* zincblende gallium monoarsenide (#216), gallium on the arsenic site adjacent to gallium on the arsenic site (Ga_As–Ga_As), charge state -2: r2SCAN meta-GGA (remark: such values missed their lab check, which had only other elements; one k-point can split like atoms by about 0.3 eV) initial-state Ga 2p binding-energy shift from the perfect crystal (mean over 2 atoms 1.8 Å from the defect's centre, the lower in value of 2 sorts there) -1.60 eV, initial-state Ga 2p binding-energy shift from the perfect crystal (one atom 1.8 Å from the defect's centre, the higher in value of 2 sorts there) -0.71 eV, initial-state Ga 2p binding-energy shift from the perfect crystal (mean over 4 atoms 3.1 Å from the defect's centre) -1.12 eV, initial-state Ga 2p binding-energy shift from the perfect crystal (mean over 2 atoms 4.0 Å from the defect's centre) -0.54 eV
* wurtzite gallium mononitride (#186), scandium substitutional on gallium (Sc_Ga), charge state 0: r2SCAN meta-GGA (remark: such values missed their lab check, which had only other elements) initial-state Ga 2p binding-energy shift from the perfect crystal (mean over 10 atoms 3.2 Å from the defect's centre) 0.00 eV, initial-state Ga 2p binding-energy shift from the perfect crystal (one atom 5.1 Å from the defect's centre) 0.06 eV
* 3C-gallium monophosphide, magnesium substitutional on gallium adjacent to an oxygen substitutional on phosphorus (Mg_Ga–O_P), charge state -2: r2SCAN meta-GGA (remark: such values missed their lab check, which had only other elements; one k-point can split like atoms by about 0.3 eV) initial-state Ga 2p binding-energy shift from the perfect crystal (mean over 2 atoms 2.5 Å from the defect's centre) -0.40 eV, initial-state Ga 2p binding-energy shift from the perfect crystal (one atom 2.7 Å from the defect's centre) -1.34 eV, initial-state P 2p binding-energy shift from the perfect crystal (one atom 2.9 Å from the defect's centre) -1.11 eV, initial-state P 2p binding-energy shift from the perfect crystal (mean over 2 atoms 3.3 Å from the defect's centre) -1.12 eV, initial-state P 2p binding-energy shift from the perfect crystal (mean over 2 atoms 3.6 Å from the defect's centre) -0.57 eV, initial-state P 2p binding-energy shift from the perfect crystal (mean over 2 atoms 3.8 Å from the defect's centre) -0.39 eV